{"formula": "polar o-phase (Pca21) Hf0.5Zr0.5O2 (101) film with 16 layers of metal ions and vacuum on both sides", "case": "polar c axis, layer-by-layer Hf/Zr ordering, no adsorbates", "xc": "one-shot HSE06 on r2SCAN+rVV10 orbitals and geometries", "remark": "not checked against measurements", "energy of the crystal that it was cut from relative to the bulk monoclinic (P21/c) phase [meV per cation]": 66.1}
{"formula": "gas-phase silylation CoCp(CO)2 + SiH4 → Co(SiH3)(CO)2 + CpH", "xc": "ωB97X-D3(BJ)", "activation entropy at 298 K and 1 bar (from separated reactants, triplet path) [J/(mol K)]": -108.4, "zero-point contribution to the activation enthalpy (from separated reactants, triplet path) [kJ/mol]": -10.3}